| Formula | Space group | Case | Functional | Remark | Average ε∞ | Zero-frequency electronic refractive index (directional average) |
|---|---|---|---|---|---|---|
| Y3Sc2InN6 | C2/m | uniaxial [010] strain of +1.2% | DFT (r2SCAN) | doubtful | 8.643 | 2.940 |
| InPSSe3 | P1 | - | DFT (r2SCAN) | - | 6.008 | 2.451 |
| Ba2CN2Br2 | C2/m | -1.5% (001) biaxial strain | DFT-LDA | - | 3.451 | 1.858 |
| Lu2S2Se | Immm | - | DFT (r2SCAN) | - | 5.942 | 2.438 |